1. SrAg2Sn2 [Pmmn]: r2SCAN meta-GGA (remark: doubtful) density of states within about 0.2 eV of the Fermi energy 0.474 states/eV per atom